TiZrNTe2 (R3m), nanosheet, 3-layer-thick film
functional: DFT-LDA
remark: doubtful
work function: 4.62 eV

(110) Heusler-type trimanganese silicide surface, t_film = 8.0 Å
functional: GGA-PBE
work function: 4.61 eV

Al2Cu (C2/m), (001) surface, 4.5 Å film
functional: GGA-PBE
work function: 4.30 eV

ZrNi, (010)-oriented film, thickness ~15 Å, Ti replacing the outermost Zr atoms
functional: GGA-PBEsol
work function: 4.07 eV